Computed values

cubic NF₃(311) slab [Fd3̄] | r2SCAN+rVV10 | γ_surf: 0.0 J/m2